{"compound": "orthorhombic Sn8PtCu", "space_group": "C222", "method": "rSCAN", "remark": "doubtful: it includes the strain energy of another functional's geometry", "excess enthalpy over a mechanical mixture of Ccce PtSn4 and Ccce CuSn4 [meV per atom]": 7.336}